| crystal | system | method | remark | result |
|---|---|---|---|---|
| Si(111) with a full layer of H, one on each top Si atom | etch step (*Si)3SiH + Br2(g) → (*Si)2SiHBr + *SiBr (Br2 breaking the Si-Si back bond), 1.15 nm² surface cell | r2SCAN+rVV10 | this method missed its lab check on barriers; a lower path may exist | activation energy E_a, referenced to the adsorbed state 0.91 eV; energy of the TS referenced to the separated reactants 0.61 eV; overall activation energy, taken as the largest climb from any state to a later one 0.91 eV |
| α-cristobalite SiO2(101) with 4.9 single silanols per nm² | reaction O-Zr(NEtMe)3* + NH3 → O-Zr(NH2)(NEtMe)2* + HNEtMe (co-reactant's ligand exchange; following O-H* + Zr(NEtMe)4 → O-Zr(NEtMe)3* + HNEtMe; the grafted Zr is bonded to one O and one OH of the surface), 1.63 nm² cell | RPBE//r2SCAN+rVV10 | r2SCAN+rVV10 missed its lab check on barriers; a lower path may exist | E_a (relative to the adsorbed state) 0.40 eV; apparent barrier referenced to separated reactants 0.19 eV; E_b,rev from an intermediate state 0.34 eV; overall kinetic barrier for reaction and desorption (largest cumulative climb between any state and a later one) 0.40 eV |